Task: estimate the RPBE//r²SCAN+rVV10 result for a neutral In atom on Ga's site in clean GaAs(110) under +3.0% biaxial strain (1.44 nm² supercell) (remark: r2SCAN+rVV10 missed its lab check).
Answer: E_seg(6→surface), negative = favourable -0.18 eV, ΔE_seg from layer 6 to layer 2, negative when the atom prefers layer 2 -0.10 eV, subsurface segregation energy from layer 6 to layer 3, negative if favored -0.02 eV and energy change on moving the atom from the sixth to the fourth layer 0.00 eV

Task: estimate the r²SCAN+rVV10 result for the band of the O-H stretch of weakly hydrogen-bonded OH bonded to Si (one mode per cell) at the reacting site before the step O-SiH3* + H2O → O-SiH2(OH)* + H2 (earlier: SiH3(NiPr2) binds at O-H and loses NiPr2 as HNiPr2) on (101) surface of α-cristobalite SiO2 with 4.9 Q³ silanols/nm² (1.6 nm² surface cell) (remark: not checked against measurements).
Answer: infrared band strength per cell for out-of-plane polarisation 44 km/mol

Q: What does DFT (PBEsol) give for perovskite BaZrO3 with 2 Ga for Zr and 1 O vacancy in 8 formula units (lowest arrangement found, stress-free, space group Amm2, pseudocubic axes a ≤ b ≤ c, single domain at 0 K and fixed strain) (remark: not checked against measurements)?
A: The secant permittivity along c between ±1 MV/cm is 51.1, the field-induced polarization at 1 MV/cm along the c axis is 4.44 μC/cm² and the energy-storage density W at E = 1 MV/cm (E ∥ c) is 2.20 J/cm³.

Task: estimate the r²SCAN+rVV10//rev-vdW-DF2 result for Co(acac)3 adsorbed on Co/Si-terminated CoSi(100) precovered with 14.1 Si per nm² (1.56 nm² cell, acac: acetylacetonate) (remark: the same calculation in rev-vdW-DF2 missed its lab check on clean surfaces; the surface itself rearranges; the energy of spin polarization is rev-vdW-DF2's; the slab's lower magnetic state isn't used).
Answer: adsorption energy ΔE_ads (exothermic negative) -0.86 eV and ΔE_ads relative to the clean surface (positive = weaker adsorption) 1.68 eV

Q: What does LAK on r²SCAN geometries give for an O atom (bonded to 1 Ga and 2 Zn at 1.81 to 1.96 Å) in gallium zinc oxide (amorphous, 1 Ga per 1 Zn) (undefected host, quenched structure no. 3) (remark: such values missed their lab check; a learned potential made the glass)?
A: The NQCC C_Q for ¹⁷O is 4.60 MHz.

Q: What does r2SCAN meta-GGA give for an O atom (bonded to 1 In, 1 Ga and 1 Zn; 3.14 Å from the defect) at an O vacancy with one H 2.9 Å away (charge -1; as H on metal; the missing O was bonded to 2 In, 1 Ga and 1 Zn; the metals nearest to the vacant site are Ga at 1.6 Å, In at 1.9 Å, Zn at 2.3 Å, In at 2.3 Å and Zn at 3.0 Å) in amorphous multicomponent oxide with In, Ga and Zn cations in a mole ratio of 2:1:1 (remark: such values missed their lab check; a learned potential made the glass; it may ionize in a larger cell; metals trap two of the electrons, and in HSE06 such forms are almost never as stable as charge +1)?
A: The NQCC C_Q for ¹⁷O is 5.62 MHz and the ηQ is 0.78.

Q: What does transition-state theory on r²SCAN+rVV10 give for the reaction N-H* + SiH3(NiPr2) → N-SiH3* + HNiPr2 (first ligand exchange) on Si(100)-(2×1), with one NH2 and one H on each dimer, and every NH2 on the same side of the row (1.18 nm² cell) (remark: this method missed its lab check on barriers)?
A: The log10(kf/s⁻¹) at 100 °C starting from the adsorbed pre-reaction complex is 0.9, the log10(kf/s⁻¹) at 200 °C starting from the adsorbed pre-reaction complex is 3.1, the log10(kf/s⁻¹) at 300 °C starting from the adsorbed pre-reaction complex is 4.6 and the log10(kf/s⁻¹) at 400 °C starting from the adsorbed pre-reaction complex is 5.6.

Task: estimate the r²SCAN with semicore states result for an O atom (bonded to 3 Ga at 1.87 to 1.89 Å) in indium gallium oxide (amorphous, 1 In per 5 Ga) (undefected host, quenched structure no. 3) (remark: such values missed their lab check; a learned potential made the glass).
Answer: NQCC C_Q for ¹⁷O 6.16 MHz

Q: What does DFT (PBEsol) give for a periodically ordered alloy containing 1 P_Mo per 16 Mo lattice sites in molybdenum (Mo) [Im-3m, cubic] (charge-neutral Mo15P cell with Pm-3m symmetry, uniaxial tensile loading along [100], all other stress components relaxed to zero) (remark: not checked against measurements; earlier instabilities weren't tested)?
A: The ideal tensile strength (ITS, first local maximum in true stress) is 23.9 GPa, the engineering strain corresponding to the ideal tensile strength is 12.5 % and the ideal tensile strength change (σ_alloy − σ_host)/σ_host is -20.7 %.

Q: What does HISS give for a near-interfacial As vacancy in the Al2O3/InAs(001) heterostructure (In-terminated substrate) (InAs side, 2.0 Å from interface 1, i.e. the upper (001) face of InAs with cation termination meeting Al2O3) (remark: one site in one model; a metastable level in HSE06; includes a wider rearrangement of the stack; the defect moves or rebonds away from this site; the same calculation in HSE06 missed its lab check)?
A: The +3/+2 CTL relative to the InAs VBM is 0.54 eV.

Task: estimate the ωB97X-D3(BJ) result for the gas-phase protolysis SiF4 + HBr → SiBrF3 + HF.
Answer: activation entropy at 298 K and 1 bar relative to the separated reactants on the singlet surface -122.9 J/(mol K) and ZPE correction to the singlet barrier height measured from the isolated reactants 0.7 kJ mol⁻¹

Q: What does HSE06 on r²SCAN+rVV10 geometries give for substitutionally doped 2H-WSe2 (P63/mmc, Ti on W, site fraction 12.5%, N_Ti = 2.0×10²¹ cm⁻³) (neutral dopants periodically arranged in the layered bulk, cell fixed to the undoped r2SCAN+rVV10 one, spin-orbit interaction omitted) (remark: not checked against measurements; the valence band edge is ill-defined)?
A: The calculated ⟨E⟩ − Ev of the impurity band in the bandgap is 0.17 eV, the calculated lower edge of the in-gap impurity band relative to the VBM is 0.06 eV, the calculated upper edge of the in-gap impurity band relative to the VBM is 0.53 eV, the occupancy of the in-gap impurity band is 0.0 %, the Ti character of the in-gap impurity band is 19 % and the weight of the in-gap impurity band on the neighbors of Ti is 17 %.